Within r2SCAN+D3(BJ)-ATM, a 2D sheet of Rh1 S4 Sb1 is found to have an electron affinity of 5.56 eV.
When Si3N4 (amorphous) is measured, the electron affinity is 2.1 eV. Within DFT (PBE), the beta-silicon nitride(0001) surface (film thickness 7.3 Å) is found to have an electron affinity of 3.91 eV.
Within DFT (PBEsol), the (11-20) surface of AgCrSeTe [R3m] (6.5 Å film) is found to have an electron affinity of 5.01 eV.
A 2D sheet of Mo1 Se1 Te1 [Cm] (1 monolayer) was studied in PBE+D3(BJ), where its electron affinity equals 3.65 eV.
the Cr1 Cs1 S2(11-20) surface [R-3m] (film thickness 7.3 Å) was studied in SCAN, where its electron affinity equals 2.37 eV.
In the lab, CdS (P63mc) shows an electron affinity of 4.6 eV. the wurtzite cadmium sulfide(11-20) surface [P6_3mc] (film thickness 6.2 Å) was studied in HSE06@PBE, where its electron affinity equals 3.76 eV.
the S3 Te1 Zn4(11-20) surface [P3m1] (film thickness 9.8 Å) was studied in DFT (PBEsol), where its electron affinity equals 3.60 eV.
Within DFT (PBEsol), the C2 Pd1 Rb2(11-20) surface [P-3m1] (film thickness 5.3 Å) is found to have an electron affinity of 0.61 eV.
As measured, MoS2 (P63/mmc) has an electron affinity of 4 eV. A 2D sheet of 3R-molybdenum disulfide (2 ML) was studied in LAK (remark: doubtful), where its electron affinity equals 4.41 eV.
the Al1 N3 Sc2(001) surface [C2/m] (film thickness 17.7 Å) was studied in r2SCAN meta-GGA, where its electron affinity equals 2.65 eV.
Within HSE06@PBE, a sheet of BiSbTe3 [Cm] (2 layers) is found to have an electron affinity of 4.15 eV.
Within optB86b-vdW, a 2D sheet of Bi1 Sb1 Se1 Te2 [R3m] (3 ML) (remark: doubtful) is found to have an electron affinity of 4.63 eV.
Within DFT (PBEsol), the Cl1 F1 Sr1(11-20) surface [P6_3/mmc] (film thickness 6.2 Å) is found to have an electron affinity of 1.42 eV.
Within DFT (PBE), the Al2 N1 P1(100) surface [P-4m2] (film thickness 16.0 Å) is found to have an electron affinity of 4.13 eV.
Within DFT-LDA, the (11-20) surface of Ti2PtNiGe2 [R3m] (8.1 Å film) is found to have an electron affinity of 4.37 eV.
the Pb1 S2 Zn1(010) surface [Cm] (film thickness 7.5 Å) was studied in DFT (PBEsol) (remark: doubtful: the cells may differ in a second way, such as a distortion that only some of them made, so their differences needn't come from the stated change), where its electron affinity equals 3.30 eV.